Computed values

trigonal Ag₂CaS₂ (space group P3̄m1)
functional: DFT-PBEsol
remark: doubtful
total (electronic + ionic) dielectric constant: 15.7